{"compound": "Ni1 Pt1 Ti1 Zn1", "space_group": "I-4m2", "system": "-0.75% uniaxial deformation along [100]", "method": "LDA", "mean Fermi speed [10⁵ m/s]": 1.526, "total energy per atom referenced to zero strain [meV per atom]": 0.144, "uniaxial stress σ (positive in tension) [GPa]": -0.502}
{"compound": "CsBiF4", "space_group": "P4/mmm", "method": "HSE06", "average volume per atom [Å³/atom]": 19}
{"compound": "ScBiAl2O6", "space_group": "R3", "method": "PET-OMAD-S (machine-learned potential)", "polycrystalline transverse sound velocity [km s⁻¹]": 3.796, "θ_D from elastic constants [K]": 576.4}
{"compound": "YIn4N5", "space_group": "I-4m2", "method": "HSE06", "remark": "without LO-TO splitting", "highest-frequency Γ mode without LO–TO splitting [1/cm]": 615}
{"compound": "Al2 In1 P2 Sb1", "space_group": "P3m1", "method": "PET-OMAD-S (machine-learned potential)", "average volume per atom [Å³/atom]": 24}
{"compound": "Bi5 Ga5 In1 P1", "space_group": "Pmm2", "method": "r2SCAN", "density [g/cc]": 6.912, "average nearest-neighbor distance [Å]": 2.688, "cell length a [Å]": 4.417, "cell length b [Å]": 4.424, "lattice parameter c [Å]": 18.92, "mean distance between the bismuth site and the 4 closest atoms [Å]": 2.759}
{"compound": "ordered Mg0.2Cd0.2Zn0.6S", "space_group": "R3m", "system": "-1% biaxial strain parallel to (0001)", "method": "PBEsol", "remark": "without LO-TO splitting", "highest-frequency Γ mode without LO–TO splitting [1/cm]": 398}
{"compound": "La1 Pt2 Zn2", "space_group": "Fmmm", "method": "PET-MAD-S 1.6 (machine-learned potential)", "average volume per atom [Å³/atom]": 19}